Relaxed structures from a DFT study of these cases:
- the reaction Zr(CH3CN)* + CH3CN(g) → Zr(CH3CN)2* at the added Zr atom (originally bonded to 6 F) on β-ZrF4(100) with one added ZrF4 unit
- the reaction Zr(CH3CN)2* + 4 F* → ZrF4(CH3CN)2(g) at the added Zr atom (originally bonded to 6 F) on β-ZrF4(100) with one added ZrF4 unit
- the reaction Zr* + 4 F* → ZrF4(g) at the added Zr atom (originally bonded to 6 F) on β-ZrF4(100) with one added ZrF4 unit
- the reaction Zr* + 4 F* + 2 CH3CN(g) → ZrF4(CH3CN)2(g) at the added Zr atom (originally bonded to 6 F) on β-ZrF4(100) with one added ZrF4 unit
- the etch reaction ZrF4(s) + 2 CH3CN(g) → ZrF4(CH3CN)2(g) of bulk ZrF4 (C2/c)
- the added Zr atom (originally bonded to 6 F) carrying 1 CH3CN on β-ZrF4(100) with one added ZrF4 unit
- the added Zr atom (originally bonded to 6 F) carrying 2 CH3CN on β-ZrF4(100) with one added ZrF4 unit

They can include metastable forms and reference structures, such as a clean host or a free molecule. Learned potentials proposed many of the starting structures, and made any amorphous part.

A slab (4 C, 132 F, 6 H, 2 N and 33 Zr atoms), relaxed in r2SCAN+rVV10 with the first 54 atoms held:
177
Lattice="12.5928 0 0 3.1541 12.1914 0 0 0 35" pbc="T T F"
F 8.293 0.229 6.013
F 3.203 1.425 6
F 3.574 6.325 6.014
F 11.076 7.521 6
F 10.513 4.226 6.604
F 6.764 6.041 6.618
F 5.794 10.322 6.604
F 14.638 12.137 6.617
F 1.495 4.386 6.896
F 9.369 10.482 6.896
F 5.878 0.895 7.079
F 13.751 6.991 7.079
F 4.005 3.724 7.285
F 11.879 9.819 7.285
Zr 4.113 1.719 7.613
Zr 2.83 5.574 7.57
Zr 11.987 7.815 7.613
Zr 10.704 11.67 7.57
F 10.845 2.102 8.087
F 6.126 8.197 8.088
F 8.74 5.354 8.188
F 4.021 11.45 8.188
F 11.486 5.972 8.32
F 6.767 12.068 8.32
F 4.787 5.819 8.4
F 12.66 11.915 8.4
Zr 11.532 0.152 8.48
Zr 10.416 4.125 8.471
Zr 6.812 6.248 8.48
Zr 5.697 10.221 8.471
F 7.436 0.999 9.049
F 2.662 2.151 9
F 2.717 7.094 9.049
F 10.536 8.247 9.001
F 0.376 1.393 9.327
F 5.309 2.244 9.284
F 8.855 3.015 9.265
F 12.305 3.808 9.312
F 6.688 4.335 9.289
F 8.249 7.488 9.327
F 13.182 8.34 9.285
F 4.135 9.111 9.265
F 7.586 9.904 9.312
F 14.561 10.431 9.289
F 2.225 4.56 9.396
F 10.1 10.656 9.396
F 10.72 0.757 10.428
Zr 7.088 2.545 10.386
Zr 1.327 2.974 10.4
F 10.132 5.055 10.414
F 6.001 6.853 10.428
Zr 2.369 8.641 10.386
Zr 9.201 9.069 10.4
F 5.413 11.15 10.414
F 6.194 0.964 11.443
F 1.819 1.186 11.45
F 10.999 9.471 11.432
F 8.639 1.639 11.485
F 3.104 3.318 11.473
F 5.62 3.488 11.547
F 8.03 4.05 11.467
F 14.087 7.059 11.461
F 9.708 7.3 11.456
F 3.931 7.749 11.51
F 13.503 9.584 11.534
F 3.315 10.145 11.477
F 8.689 10.747 11.533
F 12.283 2.449 11.56
F 13.386 4.628 11.557
F 7.56 8.558 11.569
Zr 9.385 5.395 12.346
Zr 4.664 11.481 12.347
F 12.211 0.087 12.388
Zr 10.607 1.466 12.361
F 10.301 3.49 12.373
F 7.494 6.19 12.359
Zr 5.897 7.561 12.373
F 5.581 9.585 12.407
F 11.39 5.699 12.744
F 6.667 11.813 12.742
F 12.966 11.782 12.745
F 5.084 5.699 12.763
Zr 4.297 3.816 13.148
F 2.678 5.152 13.091
Zr 12.171 9.914 13.144
F 10.564 11.299 13.146
F 4.601 1.792 13.179
Zr 13.383 5.985 13.188
F 12.505 7.903 13.175
Zr 8.679 12.083 13.165
F 10.436 8.936 13.811
F 6.883 1.3 13.939
F 1.513 0.641 13.966
F 9.304 1.79 13.965
F 2.644 2.824 14.02
F 8.654 4.313 14.019
F 9.378 6.725 13.986
F 2.225 7.286 13.99
F 4.607 7.896 14.025
F 14.169 9.722 13.997
F 8.245 10.153 13.953
F 11.815 1.885 14.07
F 6.214 3.682 14.059
F 13.092 4.065 14.085
F 7.096 7.924 14.105
F 3.959 10.417 14.089
F 4.879 0.19 15.148
Zr 0.986 2.296 15.124
Zr 7.822 2.727 15.107
F 4.108 4.599 15.08
F 12.642 6.313 15.085
Zr 8.886 8.472 15.086
Zr 3.078 8.789 15.099
F 12.094 10.604 15.079
F 9.772 10.241 15.882
F 8.159 0.886 16.105
F 10.623 7.82 16.095
F 13.897 8.256 16.102
F 0.215 0.655 16.178
F 2.658 1.358 16.22
F 6.054 2.293 16.22
F 9.574 3.055 16.183
F 1.926 3.733 16.3
F 8.276 6.867 16.334
F 3.549 7.069 16.278
F 4.86 9.25 16.288
F 7.451 4.327 16.402
F 12.149 3.06 16.466
F 7.538 9.221 16.476
F 15.228 10.236 16.537
Zr 3.335 5.111 17.016
F 13.336 11.879 16.95
Zr 4.542 1.163 17.062
F 5.391 5.455 17.134
F 14.05 5.914 17.143
Zr 12.386 7.264 17.147
Zr 11.22 11.208 17.054
F 11.475 5.43 17.274
F 4.075 3.179 17.415
F 12.191 9.422 17.386
F 6.87 11.449 17.409
F 6.255 0.092 17.496
Zr 15.133 11.846 17.813
Zr 7.302 5.79 17.872
F 6.216 7.591 17.939
Zr 5.995 9.664 17.926
Zr 10.717 3.511 17.962
F 4.495 11.289 18.065
F 9.186 4.93 18.157
F 9.958 9.97 18.287
F 11.756 1.544 18.441
F 10.746 7.522 18.673
F 9.353 2.424 18.768
F 13.305 7.535 18.804
F 11.68 11.8 18.819
F 3.381 5.329 18.892
F 4.369 1.187 18.967
F 8.312 7.086 19.19
F 7.594 9.527 19.246
F 6.738 4.773 19.369
F 4.905 9.233 19.426
F 11.647 4.023 19.537
F 14.663 11.013 19.458
Zr 9.487 8.692 19.803
H 7.6 1.377 20.139
H 5.926 1.744 20.635
N 11.573 9.013 20.69
N 9.428 10.827 20.742
C 9.659 11.952 20.802
C 6.817 1.161 20.871
H 14.661 9.399 20.928
C 12.667 8.861 21.003
H 14.336 7.66 21.052
C 14.028 8.647 21.401
F 9.115 8.093 21.567
H 7.175 1.414 21.869
H 14.114 8.71 22.486

A slab (4 C, 132 F, 6 H, 2 N and 33 Zr atoms), relaxed in r2SCAN+rVV10 with the first 54 atoms held:
177
Lattice="12.5928 0 0 3.1541 12.1914 0 0 0 35" pbc="T T F"
F 8.293 0.229 6.013
F 3.203 1.425 6
F 3.574 6.325 6.014
F 11.076 7.521 6
F 10.513 4.226 6.604
F 6.764 6.041 6.618
F 5.794 10.322 6.604
F 14.638 12.137 6.617
F 1.495 4.386 6.896
F 9.369 10.482 6.896
F 5.878 0.895 7.079
F 13.751 6.991 7.079
F 4.005 3.724 7.285
F 11.879 9.819 7.285
Zr 4.113 1.719 7.613
Zr 2.83 5.574 7.57
Zr 11.987 7.815 7.613
Zr 10.704 11.67 7.57
F 10.845 2.102 8.087
F 6.126 8.197 8.088
F 8.74 5.354 8.188
F 4.021 11.45 8.188
F 11.486 5.972 8.32
F 6.767 12.068 8.32
F 4.787 5.819 8.4
F 12.66 11.915 8.4
Zr 11.532 0.152 8.48
Zr 10.416 4.125 8.471
Zr 6.812 6.248 8.48
Zr 5.697 10.221 8.471
F 7.436 0.999 9.049
F 2.662 2.151 9
F 2.717 7.094 9.049
F 10.536 8.247 9.001
F 0.376 1.393 9.327
F 5.309 2.244 9.284
F 8.855 3.015 9.265
F 12.305 3.808 9.312
F 6.688 4.335 9.289
F 8.249 7.488 9.327
F 13.182 8.34 9.285
F 4.135 9.111 9.265
F 7.586 9.904 9.312
F 14.561 10.431 9.289
F 2.225 4.56 9.396
F 10.1 10.656 9.396
F 10.72 0.757 10.428
Zr 7.088 2.545 10.386
Zr 1.327 2.974 10.4
F 10.132 5.055 10.414
F 6.001 6.853 10.428
Zr 2.369 8.641 10.386
Zr 9.201 9.069 10.4
F 5.413 11.15 10.414
F 6.187 0.966 11.439
F 10.997 9.459 11.436
F 1.828 1.19 11.452
F 8.637 1.638 11.485
F 3.106 3.339 11.475
F 5.62 3.487 11.549
F 8.032 4.047 11.47
F 14.074 7.059 11.452
F 9.707 7.298 11.454
F 3.929 7.746 11.51
F 13.506 9.579 11.545
F 3.316 10.143 11.477
F 8.676 10.745 11.529
F 12.284 2.451 11.565
F 13.399 4.628 11.559
F 7.56 8.554 11.566
Zr 9.386 5.395 12.344
Zr 4.665 11.481 12.345
F 12.215 0.088 12.372
Zr 10.608 1.466 12.359
F 10.301 3.49 12.376
F 7.492 6.184 12.36
Zr 5.898 7.56 12.374
F 5.583 9.586 12.403
F 11.391 5.7 12.747
F 12.971 11.785 12.735
F 5.078 5.698 12.773
F 6.666 11.808 12.756
F 2.675 5.159 13.146
Zr 12.169 9.922 13.146
F 10.566 11.308 13.101
F 4.602 1.793 13.185
Zr 4.294 3.813 13.153
Zr 13.382 5.987 13.192
F 12.492 7.903 13.197
Zr 8.68 12.084 13.158
F 10.446 8.957 13.838
F 6.886 1.292 13.942
F 2.228 7.346 13.919
F 1.502 0.631 13.969
F 9.298 1.79 13.963
F 2.622 2.818 13.988
F 6.23 3.68 14.047
F 8.661 4.323 14.026
F 9.388 6.732 13.98
F 4.622 7.901 14.031
F 14.132 9.751 14.034
F 8.282 10.165 13.974
F 11.801 1.853 14.081
F 13.059 4.039 14.053
F 7.113 7.932 14.088
F 3.949 10.408 14.081
F 4.896 0.192 15.144
Zr 0.976 2.302 15.113
Zr 7.823 2.728 15.097
F 4.126 4.531 15.107
F 12.732 6.274 15.107
Zr 8.901 8.462 15.093
Zr 3.067 8.787 15.09
F 12.041 10.678 15.06
F 9.763 10.176 15.991
F 8.144 0.916 16.126
F 10.634 7.775 16.099
F 13.928 8.224 16.121
F 0.253 0.673 16.212
F 2.675 1.406 16.189
F 6.037 2.298 16.217
F 9.577 3.07 16.174
F 3.526 7.003 16.211
F 1.913 3.772 16.268
F 8.257 6.855 16.316
F 4.807 9.196 16.319
F 7.442 4.305 16.415
F 7.481 9.203 16.423
F 12.147 3.074 16.463
F 15.209 10.261 16.504
F 13.333 11.909 16.918
Zr 4.538 1.162 17.049
Zr 3.333 5.101 17.028
F 5.402 5.453 17.108
Zr 11.234 11.233 17.062
Zr 12.408 7.28 17.216
F 11.471 5.444 17.323
F 14.056 5.906 17.286
F 12.208 9.454 17.315
F 6.808 11.47 17.304
F 6.239 0.058 17.493
F 4.056 3.173 17.462
Zr 7.297 5.795 17.843
Zr 15.114 11.838 17.817
Zr 5.998 9.682 17.903
Zr 10.717 3.506 17.963
F 6.216 7.594 17.972
F 4.473 11.235 18.078
F 9.148 4.902 18.173
F 11.742 1.547 18.436
F 10.085 9.985 18.439
F 10.804 7.595 18.69
F 9.339 2.422 18.755
F 13.314 7.669 18.834
F 11.708 11.871 18.806
F 3.494 5.366 18.9
F 4.369 1.135 18.958
F 8.395 7.109 19.077
F 7.667 9.652 19.079
F 14.652 11.016 19.45
F 6.686 5.022 19.479
F 5.076 9.271 19.532
F 11.617 4.002 19.557
Zr 9.474 8.684 19.829
H 7.653 1.3 20.198
H 5.963 1.666 20.643
C 6.856 1.104 20.921
H 5.132 6.55 20.901
N 9.471 10.767 20.856
C 9.708 11.893 20.891
N 7.714 8.214 21.331
F 10.57 8.244 21.299
C 6.661 7.792 21.52
C 5.346 7.247 21.716
H 4.614 8.053 21.687
H 7.188 1.392 21.918
H 5.294 6.718 22.668

A slab (4 C, 132 F, 6 H, 2 N and 33 Zr atoms), relaxed in r2SCAN+rVV10 with the first 54 atoms held:
177
Lattice="12.5928 0 0 3.1541 12.1914 0 0 0 35" pbc="T T F"
F 8.293 0.229 6.013
F 3.203 1.425 6
F 3.574 6.325 6.014
F 11.076 7.521 6
F 10.513 4.226 6.604
F 6.764 6.041 6.618
F 5.794 10.322 6.604
F 14.638 12.137 6.617
F 1.495 4.386 6.896
F 9.369 10.482 6.896
F 5.878 0.895 7.079
F 13.751 6.991 7.079
F 4.005 3.724 7.285
F 11.879 9.819 7.285
Zr 4.113 1.719 7.613
Zr 2.83 5.574 7.57
Zr 11.987 7.815 7.613
Zr 10.704 11.67 7.57
F 10.845 2.102 8.087
F 6.126 8.197 8.088
F 8.74 5.354 8.188
F 4.021 11.45 8.188
F 11.486 5.972 8.32
F 6.767 12.068 8.32
F 4.787 5.819 8.4
F 12.66 11.915 8.4
Zr 11.532 0.152 8.48
Zr 10.416 4.125 8.471
Zr 6.812 6.248 8.48
Zr 5.697 10.221 8.471
F 7.436 0.999 9.049
F 2.662 2.151 9
F 2.717 7.094 9.049
F 10.536 8.247 9.001
F 0.376 1.393 9.327
F 5.309 2.244 9.284
F 8.855 3.015 9.265
F 12.305 3.808 9.312
F 6.688 4.335 9.289
F 8.249 7.488 9.327
F 13.182 8.34 9.285
F 4.135 9.111 9.265
F 7.586 9.904 9.312
F 14.561 10.431 9.289
F 2.225 4.56 9.396
F 10.1 10.656 9.396
F 10.72 0.757 10.428
Zr 7.088 2.545 10.386
Zr 1.327 2.974 10.4
F 10.132 5.055 10.414
F 6.001 6.853 10.428
Zr 2.369 8.641 10.386
Zr 9.201 9.069 10.4
F 5.413 11.15 10.414
F 6.212 0.954 11.437
F 1.82 1.185 11.439
F 14.062 7.051 11.437
F 8.642 1.643 11.49
F 3.087 3.321 11.501
F 8.031 4.05 11.471
F 13.377 4.649 11.517
F 9.701 7.291 11.454
F 3.912 7.737 11.501
F 10.986 9.46 11.461
F 3.309 10.15 11.47
F 8.686 10.745 11.536
F 12.279 2.455 11.562
F 5.63 3.484 11.563
F 7.557 8.559 11.558
F 13.5 9.554 11.559
Zr 4.662 11.492 12.342
F 12.206 0.091 12.387
Zr 10.6 1.462 12.373
F 10.295 3.487 12.395
Zr 9.38 5.384 12.361
F 7.491 6.187 12.366
Zr 5.891 7.56 12.356
F 5.565 9.582 12.384
F 6.661 11.8 12.749
F 5.089 5.694 12.751
F 11.396 5.694 12.759
F 12.957 11.772 12.753
F 4.595 1.788 13.127
F 2.685 5.152 13.086
Zr 13.405 5.976 13.134
Zr 4.312 3.818 13.179
F 12.501 7.889 13.23
Zr 12.158 9.909 13.175
F 10.557 11.293 13.166
Zr 8.676 12.093 13.158
F 2.23 7.313 13.941
F 10.43 8.921 13.868
F 1.512 0.683 13.952
F 6.87 1.298 13.963
F 9.289 1.767 13.991
F 13.106 4.022 13.995
F 9.38 6.721 13.972
F 4.602 7.889 13.999
F 14.159 9.751 14.017
F 8.256 10.175 13.979
F 11.799 1.889 14.073
F 2.707 2.838 14.104
F 6.199 3.657 14.124
F 8.64 4.285 14.058
F 7.079 7.961 14.06
F 3.951 10.439 14.062
F 4.834 0.232 15.118
Zr 0.974 2.326 15.133
F 4.131 4.673 15.086
F 12.759 6.219 15.085
Zr 8.831 8.462 15.09
Zr 3.09 8.802 15.07
F 12.043 10.54 15.117
Zr 7.823 2.689 15.174
F 9.728 10.147 15.985
F 12.744 0.654 16.139
F 13.916 8.248 16.086
F 8.107 0.795 16.152
F 9.587 2.955 16.242
F 1.881 3.922 16.249
F 8.147 6.797 16.165
F 10.544 7.721 16.172
F 4.863 9.271 16.181
F 2.562 1.438 16.275
F 6.06 2.241 16.284
F 3.548 7.075 16.265
F 12.176 3.064 16.477
F 7.492 4.258 16.529
F 7.475 9.178 16.462
F 2.653 10.224 16.541
Zr 3.368 5.139 17.044
Zr 12.375 7.203 16.986
F 13.268 11.758 17.012
Zr 4.489 1.135 17.05
F 11.394 5.398 17.066
F 5.429 5.435 17.179
Zr 11.154 11.119 17.16
F 6.761 11.454 17.215
F 4.042 3.176 17.363
F 14.089 6.082 17.422
F 12.182 9.317 17.396
F 9.313 12.171 17.526
Zr 15.105 11.851 17.797
Zr 7.356 5.889 17.887
Zr 5.909 9.681 17.895
Zr 10.72 3.561 17.979
F 6.161 7.611 17.954
F 4.48 11.38 18.076
F 9.235 5.039 18.195
F 11.642 1.542 18.399
F 9.994 9.771 18.454
F 8.476 7.439 18.78
F 4.255 1.143 18.939
F 9.354 2.589 18.917
F 3.449 5.267 18.926
F 12.17 7.194 18.871
F 11.599 11.813 18.877
F 4.568 9.154 19.151
F 7.387 9.749 19.24
F 11.874 4.056 19.393
F 14.643 11.016 19.442
F 6.833 5.103 19.526
H 7.568 1.666 20.103
Zr 9.219 8.874 20.199
H 5.878 2.077 20.515
H 14.532 9.118 20.546
N 9.324 11.157 20.745
C 6.412 0.088 20.775
C 6.747 1.485 20.802
F 9.915 7.217 20.838
H 13.901 7.478 20.868
N 11.408 9.298 20.864
C 12.505 8.984 20.997
C 13.856 8.528 21.166
F 8 8.912 21.654
H 7.066 1.771 21.805
H 14.151 8.623 22.211

A slab (4 C, 132 F, 6 H, 2 N and 33 Zr atoms), relaxed in r2SCAN+rVV10 with the first 54 atoms held:
177
Lattice="12.5928 0 0 3.1541 12.1914 0 0 0 35" pbc="T T F"
F 8.293 0.229 6.013
F 3.203 1.425 6
F 3.574 6.325 6.014
F 11.076 7.521 6
F 10.513 4.226 6.604
F 6.764 6.041 6.618
F 5.794 10.322 6.604
F 14.638 12.137 6.617
F 1.495 4.386 6.896
F 9.369 10.482 6.896
F 5.878 0.895 7.079
F 13.751 6.991 7.079
F 4.005 3.724 7.285
F 11.879 9.819 7.285
Zr 4.113 1.719 7.613
Zr 2.83 5.574 7.57
Zr 11.987 7.815 7.613
Zr 10.704 11.67 7.57
F 10.845 2.102 8.087
F 6.126 8.197 8.088
F 8.74 5.354 8.188
F 4.021 11.45 8.188
F 11.486 5.972 8.32
F 6.767 12.068 8.32
F 4.787 5.819 8.4
F 12.66 11.915 8.4
Zr 11.532 0.152 8.48
Zr 10.416 4.125 8.471
Zr 6.812 6.248 8.48
Zr 5.697 10.221 8.471
F 7.436 0.999 9.049
F 2.662 2.151 9
F 2.717 7.094 9.049
F 10.536 8.247 9.001
F 0.376 1.393 9.327
F 5.309 2.244 9.284
F 8.855 3.015 9.265
F 12.305 3.808 9.312
F 6.688 4.335 9.289
F 8.249 7.488 9.327
F 13.182 8.34 9.285
F 4.135 9.111 9.265
F 7.586 9.904 9.312
F 14.561 10.431 9.289
F 2.225 4.56 9.396
F 10.1 10.656 9.396
F 10.72 0.757 10.428
Zr 7.088 2.545 10.386
Zr 1.327 2.974 10.4
F 10.132 5.055 10.414
F 6.001 6.853 10.428
Zr 2.369 8.641 10.386
Zr 9.201 9.069 10.4
F 5.413 11.15 10.414
F 6.208 0.953 11.429
F 1.818 1.185 11.439
F 14.066 7.053 11.444
F 8.641 1.642 11.491
F 3.083 3.323 11.508
F 8.032 4.048 11.473
F 13.379 4.648 11.523
F 9.703 7.29 11.452
F 3.914 7.738 11.501
F 10.987 9.462 11.457
F 3.309 10.149 11.47
F 8.685 10.747 11.53
F 12.279 2.456 11.562
F 5.629 3.485 11.565
F 7.558 8.558 11.56
F 13.502 9.557 11.557
Zr 4.661 11.488 12.342
F 12.206 0.091 12.386
Zr 10.601 1.462 12.371
F 10.296 3.488 12.395
Zr 9.38 5.385 12.359
F 7.49 6.185 12.365
Zr 5.89 7.56 12.358
F 5.566 9.581 12.385
F 6.66 11.802 12.742
F 5.087 5.694 12.752
F 11.395 5.693 12.764
F 12.958 11.775 12.751
F 4.593 1.792 13.125
F 2.685 5.152 13.099
Zr 13.403 5.977 13.143
Zr 8.675 12.094 13.149
Zr 4.311 3.821 13.185
F 12.501 7.89 13.229
Zr 12.161 9.911 13.172
F 10.556 11.297 13.162
F 6.871 1.307 13.942
F 10.429 8.924 13.852
F 1.516 0.68 13.951
F 9.294 1.771 13.991
F 13.107 4.021 14.002
F 9.379 6.723 13.966
F 2.229 7.311 13.951
F 4.6 7.887 14.003
F 14.162 9.745 14.02
F 8.253 10.175 13.967
F 11.801 1.884 14.071
F 2.712 2.84 14.118
F 6.201 3.665 14.12
F 8.645 4.285 14.063
F 7.079 7.961 14.06
F 3.954 10.436 14.066
F 4.837 0.236 15.106
Zr 0.976 2.315 15.13
F 4.138 4.674 15.104
F 12.76 6.228 15.093
Zr 8.837 8.469 15.079
Zr 3.088 8.799 15.082
F 12.052 10.547 15.107
Zr 7.815 2.686 15.16
F 9.738 10.154 15.961
F 12.749 0.658 16.149
F 8.104 0.793 16.131
F 10.55 7.714 16.148
F 13.925 8.243 16.107
F 8.151 6.795 16.155
F 4.864 9.249 16.191
F 2.558 1.44 16.275
F 6.062 2.244 16.271
F 9.566 2.942 16.26
F 1.865 3.935 16.261
F 3.542 7.059 16.281
F 12.172 3.054 16.466
F 7.473 4.266 16.515
F 7.484 9.182 16.45
F 2.658 10.229 16.545
Zr 4.49 1.136 17.041
Zr 12.361 7.21 17.009
F 13.27 11.764 17.028
Zr 3.349 5.135 17.063
F 11.423 5.363 17.052
Zr 11.159 11.125 17.157
F 6.763 11.461 17.199
F 4.042 3.171 17.342
F 5.418 5.425 17.26
F 12.184 9.326 17.382
F 14.062 6.101 17.486
F 9.308 12.179 17.507
Zr 15.109 11.841 17.82
Zr 7.371 5.889 17.865
Zr 5.924 9.688 17.895
Zr 10.731 3.547 17.95
F 6.216 7.61 17.965
F 9.251 5.027 18.148
F 4.492 11.376 18.074
F 11.646 1.559 18.399
F 9.986 9.802 18.42
F 8.577 7.422 18.732
F 11.881 7.213 18.843
F 4.258 1.15 18.932
F 3.407 5.178 18.945
F 11.566 11.866 18.863
F 9.366 2.624 18.964
F 4.607 9.144 19.151
F 7.413 9.749 19.219
F 11.745 4.091 19.467
F 14.671 11.07 19.479
F 6.974 5.151 19.575
H 7.508 1.635 20.106
Zr 9.272 8.86 20.16
H 5.831 2.054 20.566
N 9.247 11.126 20.701
C 6.348 0.052 20.753
C 6.699 1.444 20.816
F 10.991 9.072 20.925
N 9.676 6.694 20.961
H 10.03 3.585 21.148
C 9.64 5.616 21.35
F 8.042 8.765 21.608
H 7.038 1.683 21.825
C 9.551 4.27 21.847
H 8.497 4.009 21.943
H 10.04 4.202 22.819

A molecule (4 C, 4 F, 6 H, 2 N and 1 Zr atoms), relaxed in r2SCAN+rVV10:
17
pbc="F F F"
Zr 0.733 1.877 -0.141
F -0.835 1.92 1.011
F 0.333 3.27 -1.401
F 2.041 2.767 0.948
F 1.849 0.689 -1.206
N 1.131 -0.011 1.384
C 1.423 -0.803 2.161
C 1.795 -1.794 3.141
H 2.842 -1.665 3.413
H 1.178 -1.684 4.032
H 1.655 -2.793 2.729
N -0.919 0.591 -1.428
C -1.704 0.104 -2.108
C -2.691 -0.502 -2.968
H -3.067 0.24 -3.673
H -3.521 -0.879 -2.372
H -2.243 -1.326 -3.523
